Q: What does hybrid DFT (HSE06) give for interstitial Mn in diamond-cubic Ge (Fd-3m) (at the measured lattice, charge +2, spin 5/2, about Td symmetry)?
A: The total germanium spin population is 0.62 electrons and the total manganese spin population is 4.38 electrons.